Computed values

1. rhombohedral perovskite lanthanum aluminate: HSE06 formation energy per atom -3.50 eV atom⁻¹ [measured: formation enthalpy -3588 kJ/mol for La2Al2O6 (298 K)]
2. In$_{2}$Al$_{3}$P$_{5}$ in R3m, #160, +1.5% (10$\bar{1}$0) biaxial strain, out-of-plane dimension fixed: SevenNet-l3i5+D3(BJ) (machine-learned potential) strain-induced change in total energy 5.235 meV/atom, direction-averaged in-plane stress σ$_{ip}$ (positive for tension) 2.456 GPa